PBEsol predicts that CrFe3O6 (R3) (-2% (0001) biaxial strain) has a largest single-site spin moment (m_max) of 3.567 μB. r2SCAN+rVV10 gives Ge3C (P-3m1) a mean density of states in a window of roughly ±0.2 eV centred on EF of 0.263 states/eV per atom. PET-MAD-S 1.6 (machine-learned potential) predicts that RuCoNi2Si8 (R3m) has a V/N of 13.3 Å³ per atom. PBE gives ordered Ga0.5Al0.5N (Cm) (-1% (010) biaxial strain) a theoretical electronic band gap of 2.84 eV.